DFT results

## Pca2₁ ZrO2 with 12.5% Y on cation sites, compensated by vacancies on 3.12% of O sites, (001) film, +2% epitaxial strain, one Zr28Y4O62 SQS supercell
r2SCAN+rVV10 results
remark: not checked against measurements; a more distorted form of the stress-free polar phase is lower
mean static dielectric constant at fixed strain: 27.0
out-of-plane static dielectric constant at fixed strain: 30.4
direction-averaged optical permittivity: 4.84
ε_aa(0) at fixed strain, a being the long axis: 22.2
static dielectric tensor component ε_22 at constant strain: 28.3
static relative permittivity ε_r along the polar c-axis at constant strain: 30.4

## polar orthorhombic (Pca21) HfO2 with Gd on 3.12% of the cation sites and Nb on 3.12% of the cation sites, stress-free, one quasi-random Hf30GdNbO64 cell
LDA results
mean static dielectric constant at fixed strain: 21.7
ε_aa(0) at fixed strain, a being the long axis: 19.5
static dielectric tensor component ε_22 at constant strain: 24.1
static relative permittivity ε_r along the polar c-axis at constant strain: 21.5